When anatase TiO2:Nd,H (1 Nd replacing Ti, 1 interstitial H, 16-formula-unit cell) (lowest arrangement found, stress-free, space group Pm) is calculated with PBEsol (remark: not checked against measurements), the lowest zone-center optical phonon frequency of the 49-atom cell without LO-TO splitting is 56 1/cm and the highest optical phonon frequency at q = 0 (49-atom cell, no non-analytical correction) is 3437 1/cm. When a perovskite BaZrO3 supercell of 8 formula units with 1 Zr replaced by Y and another 1 by Nb (lowest arrangement found, stress-free, space group P4/m) is calculated with PBEsol (remark: not checked against measurements), the lowest zone-center optical phonon frequency of the 40-atom cell without LO-TO splitting is 40 1/cm and the highest optical phonon frequency at q = 0 (40-atom cell, no non-analytical correction) is 785 1/cm. When (Pb, F) co-doped rutile TiO2 with 1 Pb replacing Ti and 2 F replacing O in 16 formula units (lowest arrangement found, stress-free, space group C2) is calculated with PBEsol (remark: not checked against measurements; the rutile cell can't hold a distortion that may lower it), the lowest zone-center optical phonon frequency of the 48-atom cell without LO-TO splitting is 38 1/cm and the highest optical phonon frequency at q = 0 (48-atom cell, no non-analytical correction) is 810 1/cm.